Simulation summary

Compound; Space group; Case; Theory; Remark; Result; experimental value
PbZnS2; P-4m2; constrained to the CdZnS2 lattice; r2SCAN; -; "mean NN distance 2.349 angstrom; mean distance d_avg of the 4 nearest atoms from the Pb site 2.675 angstrom"; -
CrOBr; -; two-dimensional (2D) nanosheet; PBEsol; -; lowest zone-center optical phonon frequency (negative if imaginary) 53.59 cm^-1; -
BeHgZn2S4; P3m1; -; PBE; -; "elastic constant C13 41.20 GPa; elastic constant C33 149.9 GPa; elastic constant C44 26.44 GPa; Poisson's ratio from the Hill-averaged bulk and shear moduli 0.308; polycrystalline longitudinal sound velocity 4.664 km/s; transverse wave speed cT in a polycrystalline solid 2.455 km/s"; -
RuRhNi; I4mm; -; LDA; doubtful: it includes the strain energy of another functional's geometry; ΔEf 0.09 eV atom⁻¹; -
ordered InSe0.75S0.25; P3m1; -; PBE+D3(BJ); -; incompressibility 29 GPa; -
L11 PtCu; -; -0.5% (0001) biaxial strain; LDA; -; V/N 13.1 Å³ per atom; -
cubic BaTiO3; Pm-3m; -; r2SCAN; -; calculated band-gap energy 2.17 eV; band gap = 3.41 eV (thermal gap from high-temperature equilibrium conductivity (above 600 C), conductivity minimum vs PO2)
ordered PtGe0.4Si0.6; C2/m; -; PBEsol; -; calculated band-gap energy 0.00 eV; -
ordered Na1.5Li0.5ZnS2; Imm2; +0.8% strain applied along the [100] axis; PBEsol; -; calculated band-gap energy 1.52 eV; -
Au; -; -; PBE; -; "elastic constant C44 39.49 GPa; Poisson's ratio from the Hill-averaged bulk and shear moduli 0.420; polycrystalline longitudinal sound velocity 3.105 km/s; transverse wave speed cT in a polycrystalline solid 1.151 km/s; Debye temperature ΘD from the average sound velocity 147.8 K"; C44 = 42 GPa (fcc, 298 K), Poisson's ratio = 0.44 (annealed), longitudinal speed of sound = 3240 m/s (293 K, hard drawn), transverse speed of sound = 1200 m/s (293 K, hard-drawn), Debye temperature = 170 K (approximate)
ordered BeTe0.5Se0.5; P-4m2; -; PBE; -; "crystallographic density Dx 4.656 g/cm³; mean NN distance 2.322 angstrom; cell length a 3.843 angstrom; unit-cell edge length c 5.423 angstrom; mean distance d_avg of the 4 nearest atoms from the Te site 2.417 angstrom"; -
Cd2AsI; -; two-dimensional (2D) nanosheet; PBE; -; average in-plane Young's modulus of the sheet 32.16 N/m; -
TeCrO6; Pm; -; PBE+D3(BJ); -; lowest zone-center optical phonon frequency (negative if imaginary) 65.61 cm^-1; -
beta-GeBr4; -; under 1 GPa; revTPSS; doubtful; reciprocal of the direction-averaged inverse hole effective mass 1.922 m_0; -
TiGeSi2O8; Immm; -2% (100) biaxial strain; rigid-ion Morse (force field); -; "energy relative to the unstrained structure 11.13 meV per atom; average in-plane stress (σxx + σyy)/2 (tensile > 0) -10.23 GPa"; -
Ga3Y2Sb5; Imm2; -; PBEsol; -; ΔEf -0.23 eV atom⁻¹; -
FePdB2; I-4m2; constrained to the FeCoB2 lattice; PBEsol; -; "mean NN distance 1.900 angstrom; mean distance d_avg of the 7 nearest atoms from the Pd site 2.212 angstrom"; -
ordered LiTa0.5Nb0.5O3; C2; uniaxial [010] strain of +1%, laterally clamped; PBE; -; calculated minimum direct band gap 3.876 eV; -
CoCuAl2; P4/mmm; -; PET-OMat-S (machine-learned potential); -; "Voigt–Reuss–Hill shear modulus 66.29 GPa; Young's modulus (Voigt–Reuss–Hill average) 171.8 GPa; elastic constant C11 192.7 GPa; elastic constant C12 115.9 GPa; elastic constant C13 120.9 GPa; elastic constant C33 164.1 GPa"; -
Ta4C5; I4/m; +2% (001) biaxial strain; PW91; -; D(E) averaged from about 0.2 eV below to about 0.2 eV above EF 0.355 states/eV per atom; -
Mn2Co4GeSb; R-3m; -; LDA; -; magnetization M 1.29 Bohr magnetons per atom; -
Sc2V2NiAu; P4/mmm; -; PBE; doubtful: it includes the strain energy of another functional's geometry; ΔEf -0.15 eV atom⁻¹; -
ordered GaTe0.25Se0.25S0.5; P3m1; -1.2% (0001) biaxial strain; PBEsol0; -; calculated band-gap energy 1.65 eV; -
SnSi7; P-43m; on the lattice of Si7Ge; PBEsol; -; "Voigt–Reuss–Hill shear modulus 51.20 GPa; Young's modulus (Voigt–Reuss–Hill average) 132.5 GPa; elastic constant C11 158.2 GPa; elastic constant C12 81.70 GPa; elastic constant C44 62.26 GPa; Poisson's ratio from the Hill-averaged bulk and shear moduli 0.294"; -